crystal & system & method & remark & result \\
\hline
gallium dangling bond bonded to three N with Si substituted for the gallium atom, near the interface of SiO2 on the polar faces of Al0.25Ga0.75N & 0.5 Å into Al0.25Ga0.75N from its metal-face (0001) plane, which forms interface 1 with SiO2 & HSE06 hybrid DFT & one site in one model; this method missed its lab check & 69Ga isotropic hyperfine interaction at the main spin-bearing atom, charge state -1 4548.9 MHz \\
an N vacancy with added O near the interface of Al2SiO5 on GaN(0001) & 1.5 Å into the GaN from interface 1, the Ga face, (0001), of GaN against Al2SiO5 & HSE06 hybrid DFT & one site in one model; this method missed its lab check & 69Ga isotropic hyperfine interaction at the main spin-bearing atom, charge state 0 3507.7 MHz \\
(V_N + H) near the interface of polar-oriented Al0.25Ga0.75N with overlying Si3N4 & 1.4 Å into Al0.25Ga0.75N from its metal-face (0001) plane, which forms interface 1 with Si3N4 & HSE06 hybrid DFT & one site in one model; this method missed its lab check & 69Ga isotropic hyperfine interaction at the main spin-bearing atom, charge state -1 1886.4 MHz \\
Ga on Al's site near the interface of Al2O3 on GaN(0001) & 4.8 Å into the amorphous Al2O3 from interface 1, the Ga face, (0001), of GaN against Al2O3, at a site bonded to 4 O & HSE06 hybrid DFT & one site in one model; this method missed its lab check & 69Ga isotropic hyperfine interaction at the main spin-bearing atom, charge state -1 5187.3 MHz \\